monoclinic ZrO2 [P21/c], vacancy of O next to a vacancy of Zr, in its lowest form at each charge; DD-r²SCAN (remark: not checked against measurements); charge-state -3 relaxation volume, Fermi level pinned to the valence band edge 9.3 Å3; ΔV_rel (q = -3, EF = EC) 8.4 Å3
an extra Rh atom in amorphous Ta50Si20N30, relaxed from the largest voids, mean over sites; PBEsol on r²SCAN geometries (remark: the same calculation in r2SCAN missed its lab check; a learned potential made the glass; the glass settled further at some sites; single hops understate the barrier to diffusion); smallest single-jump activation barrier 1.30 eV; solution energy at the transition state of the lowest-barrier hop (bulk Rh reference) 0.63 eV
bare Ru(0001) slab, reaction HfCp(NMe2)3 → C11H22HfN3* + H* (by C-H scission; HfCp(NMe2)3 = (cyclopentadienyl)tris(dimethylamido)hafnium) at a full inhibitor layer of acetylacetone (enol) (bound by Hacac → C5H7O2* + ½ H2; 2.5 per nm²), less one molecule per cell,, A = 1.57 nm², P = 10 Pa; transition-state theory on r²SCAN+rVV10 (remark: not checked against measurements; with estimated vibrations); log10 A (s⁻¹), reaction from the adsorbed state, 250 °C 8.4; log10[k(250 °C)/s⁻¹] for the adsorbed precursor state reacting 4.2
amorphous InZnO_x (In/Zn = 1/5), Zn atom (bonded to 4 O; 3.57 Å from the defect) at an O vacancy (charge 0; the missing O was bonded to 1 In and 3 Zn; nearest metals Zn at 1.6 Å, Zn at 1.7 Å, In at 2.2 Å, Zn at 2.6 Å and Zn at 3.1 Å); LAK on r²SCAN geometries (remark: such values missed their lab check; a learned potential made the glass; the sign means little, as η is near 1); ⁶⁷Zn NQCC (C_Q) -16.0 MHz
amorphous InGaZnO4, O atom (bonded to 1 In and 2 Ga; 2.93 Å from the defect) at an O vacancy holding two H (charge +2; as one H on metal and a hydroxyl; the missing O was bonded to 3 In and 1 Zn; nearest metals In at 2.0 Å, In at 2.3 Å, In at 2.4 Å, Zn at 2.4 Å and Zn at 3.0 Å); DFT (r2SCAN) (remark: not checked against measurements; a learned potential made the glass; without the cell's charged background, about 0.2 eV higher per unit of positive charge; with the core hole its sign may differ); initial-state ΔBE(O 1s) vs. the O mean in the defect-free film -0.11 eV; ΔEB(O 1s, initial state) with respect to the same site in the defect-free cell 0.05 eV
diamond cubic elemental silicon [Fd-3m], complex formed by a Sn substitutional and the N interstitial, charge +1, Cs symmetry, local vibrational mode: the 2nd highest of 3; PBEsol at r²SCAN's lattice (remark: the structure may be metastable in r2SCAN); harmonic vibrational frequency (64-site supercell, single k-point) 785 cm-1
WC (tungsten monocarbide) [P-6m2], isolated 0.44 nm thick (11-20) slab, thickness of 3 atomic planes; PBEsol on rescaled r²SCAN geometries (remark: functionals differ widely on its moments); largest atomic moment, m_max 0.00 Bohr magnetons
amorphous HfO2 with 6.7 OH/nm², reaction O-H* + MoO2Cl2 → O-MoO2Cl* + HCl at a full inhibitor layer of acetylacetone (enol) (bound by Hacac + OH* → C5H7O2* + H2O; 3.3 per nm²), less one molecule per cell,, A = 1.19 nm², P = 10 Pa; transition-state theory on rev-vdW-DF2//r²SCAN+rVV10 (remark: not checked against measurements; from a constrained structure, not a true saddle; one patch of a glass that a learned potential made; the products lie above the transition state; with estimated vibrations); activation energy for reaction out of the adsorbed state from the Arrhenius equation at 400 °C 0.31 eV; log10[k(400 °C)/s⁻¹] for the adsorbed precursor state reacting 10.9; log10 of the reactive uptake coefficient at 400 °C -1.3
fluorinated β-Ga2O3(010), with 11.6 F per nm², ligand transfer F* + Ga(CH3)3 → CH3* + GaF(CH3)2, which hands CH3 to a top Ga atom (originally bonded to 3 F and 2 O), 1.37 nm² cell; HSE06-D3(BJ)//r²SCAN+rVV10 (remark: not checked against measurements; the surface is metastable, as it has a lower form); ΔE from separated reactants to adsorbed products, prior to desorption -2.57 eV; reaction energy ΔE = E(separated products) − E(separated reactants), lowest-energy surface structure found -0.59 eV
rutile TiO2 supercell (8 formula units) with 1 Gd substituting for Ti and 1 F for O, energetically most favorable arrangement found, no external stress, P1 space group, axes of the rutile parent cell with a ≤ b, single-domain fixed-cell response at 0 K; DFT (LDA) (remark: the same calculation in r2SCAN+rVV10 missed its lab check; the cell is polar, so this may be a frozen ferroelectric's response; undoped rutile TiO2 comes out much too soft); large-signal εr (E ∥ c, ±1 MV/cm) 67.5; P_ind (1 MV/cm, c axis, stiffer polarity) 5.72 μC/cm²; volumetric energy density stored at a c-axis bias of 1 MV/cm of the stiffer polarity 2.83 J/cm³; dielectric polarization induced by a c-axis bias of 1 MV/cm of the softer polarity 6.06 μC/cm²; stored energy density W at E = 1 MV/cm (E ∥ c, softer sense) 3.05 J/cm³
Si2N2O (disilicon dinitride oxide) [Cmc2_1], complex formed by F on the O site and a Si vacancy, charge -2, spin 1/2, about C1 symmetry, nucleus: N with 2 Si at 1.62 Å, 3.11 Å from the atom with the most spin; PBEsol on HSE06 geometries (remark: the sign means little, as η is near 1); ¹⁴N nuclear quadrupole coupling constant -1.02 MHz
gas-phase dissociative ionization e⁻ + ZrF4(OMe2) → ZrF4 + Me2O⁺ + 2 e⁻; r²SCAN-D4//ωB97X-D3(BJ) (remark: not checked against measurements); 0 K thermochemical limit for the reaction 10.30 eV
aqueous half-reaction [Cu(C7H5O2)(H2O)5]⁺ + e⁻ ⇌ [Cu(C7H5O2)(H2O)2] + 3 H2O, ligand, in any protonation state: benzoate; PBE0-D3(BJ)/SMD//B3LYP-D4 with no outer waters and a literature proton hydration energy (remark: the same calculation in ωB97M-V/SMD missed its lab check; the method's mean absolute error on like measurements is 0.38 V); standard reduction potential vs. SHE 0.39 V
aqueous C3H5NO3²⁻, singlet; ligand, in any protonation state: L-serinate; B3LYP-D4/C-PCM with 12 explicit outer waters; average number of HBs donated to the outer solvating waters 0.0; avg. no. of H-bonds accepted from outer H₂O 8.3
otherwise H-terminated Si(001)-(2×1), reaction I* + H* → HI(g) (recombinative desorption) at neighbouring atoms of two dimers in one row (Ge-I and Ge-H), 2.36 nm² supercell; rev-vdW-DF2//r²SCAN+rVV10 (remark: not checked against measurements); net reaction energy to the desorbed, separated products 2.55 eV
the gas-phase dissociative ionization e⁻ + LaEtCl2 → LaEtCl⁺ + Cl + 2 e⁻; B2GP-PLYP-D3(BJ)//ωB97X-D3(BJ) (remark: not checked against measurements); 0 K thermochemical limit for the reaction 10.66 eV
β-Si3N4 (0001) facet functionalized with NH2 at 6.0/nm² and NH at 6.0/nm², adsorbed product of the step N-H* + Ti(OiPr)4 → N-Ti(OiPr)3* + iPrOH, adsorption density 0.67 nm⁻²; r²SCAN on r²SCAN+rVV10 geometries (remark: the product may have lower forms); ΔVL on adsorption with respect to the adsorbate-free substrate 0.08 eV
Ga,Nb-codoped polar orthorhombic HfO2 (Pca2₁) with 12.5% Ga and 12.5% Nb on the cation sites, stress-free, single Hf24Ga4Nb4O64 special quasirandom structure, lowest-barrier path found without constraints for polarization reversal in 32 formula units; DFT (LDA) (remark: not checked against measurements; the saddle is unconfirmed); ferroelectric switching barrier 16.2 meV per formula unit
corundum (aluminium oxide), La on the Al site; DD-RSH-CAM (remark: less sure for a partly filled d or f shell; the host's gap may be too wide); (+4/+2) CTL above the VBM 0.79 eV; (+4/+2) CTL below the CBM 9.19 eV
nitrided SiO2 on Si(001), Si atom (bonded to 1 F at 1.60 Å and 3 Si at 2.34 to 2.40 Å; bonded to the added F; 1.4 Å into the Si from the interface) at a Si dangling bond (backed by three Si) with added F (charge 0; 0.6 Å into the Si from the interface) in a stack; PBEsol ΔSCF on HSE06 geometries (remark: atoms' shifts narrowly missed their lab check; one small model of the interface; the frozen core made Si's shifts 12% too large in test molecules); Si 2p BE shift vs. the same atom without the defect 0.91 eV; initial-state term of ΔEB(Si 2p) relative to the same atom in the defect-free model 0.78 eV; Si 2p chemical shift due to final-state effects, relative to the same atom in the defect-free system 0.13 eV
α-cristobalite SiO2 (101) with silanol number αOH = 4.9 nm⁻² (single silanols), C atom (in C8H13HfO; bonded to H, 2 C and Hf; one of 4 alike) of the adsorbed product of the step O-H* + Hf(MeCp)2Me(OMe) → O-Hf(MeCp)Me(OMe)* + MeCpH, adsorption density 0.61 nm⁻²; r²SCAN ΔSCF on r²SCAN+rVV10 geometries (remark: its lab check passed, but had no case like this; the product may have lower forms); binding energy Eb of the carbon 1s level with respect to the vacuum level of the surface without adsorbates (calibrated to one measured line) 290.05 eV
amorphous In-Ga-Zn oxide (In:Ga:Zn = 10:1:1), O atom (neighbours In at 2.06 Å (which has 5 O), In at 2.10 Å (6 O), In at 2.11 Å (5 O)), defect-free, quenched sample 1, 1 eV broadening, energy scale calibrated to ZnO's measured peak; r²SCAN with a full core hole (remark: such values missed their lab check; a learned potential made the glass); oxygen K-edge photoabsorption onset (defined by σ reaching 0.25 Mb) 531.49 eV; absorption-weighted mean photon energy ⟨E⟩ at the O K edge from 528 to 548 eV 538.24 eV; position of the 1st of 3 absorption peaks at the O K edge 533.0 eV; O K-edge absorption peak energy (2nd of 3 peaks) 534.8 eV; hν at O K-edge XAS peak 3 of 3 538.0 eV
isolated neutral Mo–Ru atom pair, pair energy minus the sum of the isolated-atom energies, lowest state found; scalar-relativistic Hartree-Fock (remark: not checked against measurements); E_int at R = 0.3 Å 10930.4 eV; E_int at R = 0.35 Å 7483.0 eV; E_int at R = 0.4 Å 5250.0 eV; E_int at R = 0.45 Å 3690.0 eV; E_int at R = 0.5 Å 2675.0 eV; E_int at R = 0.6 Å 1518.9 eV
monoclinic (P21/c) Hf0.5Zr0.5O2 with Si on 6.25% of the cation sites, clamped to the polar phase's (111) plane at +3% biaxial strain, in its own lowest orientation, one quasi-random Hf15Zr15Si2O64 cell; r²SCAN+rVV10; crystal volume per cation-sublattice site 33.89 Å3; in-plane film stress, averaged over the two in-plane directions (tensile > 0) 1.0 GPa
Mo(110)-(2×1)-O (θ = 1/2, 3-fold hollow sites), surface Mo atom (bonded to O and 10 Mo, and to Ru of the adsorbate; 1.1 Å below the adsorbate-free surface's top heavy atom; one of 2 alike) beside reacted (benzene)(1,3-cyclohexadiene)ruthenium (split into C6H8Ru (on Mo and O) and C6H6 (with no bond to the surface)), adsorption density 0.89 nm⁻²; r²SCAN on r²SCAN+rVV10 geometries (remark: other products may be lower); Bader charge on Mo in the ground state 0.48 e; q_Bader(Mo) with the core hole (hole charge included) 0.03 e; highest minus lowest initial-state Mo 3d5/2 core-level shift (CLS) among like atoms 0.14 eV
bare TiN(100), reaction [C2H3O2]* + Ru(EtCp)2 → EtCp* + [C2H3O2]Ru(EtCp)* (Ru(EtCp)2 = bis(ethylcyclopentadienyl)ruthenium) at a full inhibitor layer of acetic acid (bound by AcOH → C2H3O2* + ½ H2; 5.6 per nm²), 1.78 nm² cell, gas at 10 Pa; transition-state theory on rev-vdW-DF2//r²SCAN+rVV10 (remark: not checked against measurements; from a constrained structure, not a true saddle; with estimated vibrations); log10[k(250 °C)/s⁻¹] for the adsorbed precursor state reacting -35.2
Ge–Si scission in SiGe by F⁻(aq) with NH4⁺(aq) (cluster model: GeH2(SiH3)-SiH3), microsolvated by 3 additional H2O, c(preassociated etchant) = 1 mol/L, direct path without an adduct; ωB97M-V/SMD//B3LYP-D4 (remark: this method missed its lab check); free energy of the pre-reaction complex with respect to the isolated reactants at 25 °C 30.5 kJ mol⁻¹; Gibbs energy of the first transition state relative to the separated reactants (Ge-F forms, Ge-O forms and Ge-Si breaks, 25 °C) 168.3 kJ/mol; ΔG(INT) relative to isolated reactants (bond cleaved, new group on central atom, T = 25 °C) 166.2 kJ mol⁻¹; Gibbs free energy of the second transition state (H transfer) relative to the separated reactants at 25 °C 168.8 kJ mol⁻¹; Gibbs energy ΔG of the post-reactive complex relative to the reactants at infinite separation (25 °C) 54.0 kJ mol⁻¹
gaseous Ta(SH)5, name: pentakis(sulfanyl)tantalum; r²SCAN-D4//ωB97X-D3(BJ) (remark: not checked against measurements); ionisation energy (vertical) 8.89 eV; adiabatic ionisation potential (AIP) 8.25 eV; EA_vert 2.00 eV; adiabatic electron affinity 2.43 eV; vertical detachment energy (VDE) of the anion 2.73 eV
the gas-phase dissociative ionization e⁻ + MoCl3(OtBu) → MoCl2(OtBu)⁺ + Cl + 2 e⁻; B2GP-PLYP-D3(BJ)//ωB97X-D3(BJ) (remark: not checked against measurements); 0 K thermochemical limit for the reaction 10.97 eV
substitutional Ru on the Al site at the Σ3 (112)[1-10] symmetric tilt grain boundary of CsCl-type NiAl, 1 solute atom per 0.80 nm²; RPBE (remark: not checked against measurements; a lower, rearranged form isn't counted); solute segregation energy to the energetically preferred site from a substitutional site in bulk NiAl (negative if bound) -0.48 eV
Ca/Si co-substituted wurtzite AlN with cation-site fractions of 4.17% Ca and 4.17% Si, no applied stress, one SQS realization with cell contents Al44Ca2Si2N48; r²SCAN+rVV10; mass density 3.271 g/cm³; effective polar-mode frequency perpendicular to the c-axis 662 cm-1; effective polar phonon frequency parallel to c 604 cm-1
Rh (metallic rhodium) [Fm-3m], isolated 0.88 nm thick (111) slab, [1-21] transport, 4 ML slab, 300 K; RPBE on rescaled r²SCAN geometries (remark: not checked against measurements); conductance per unit width in the ballistic limit (Fermi energy shifted by -0.2 eV) 21.9 G₀/nm; conductance per unit width in the ballistic limit (Fermi energy shifted by -0.1 eV) 21.4 G₀/nm; conductance per unit width in the ballistic limit (Fermi energy shifted by +0.1 eV) 19.5 G₀/nm; conductance per unit width in the ballistic limit (Fermi energy shifted by +0.2 eV) 19.5 G₀/nm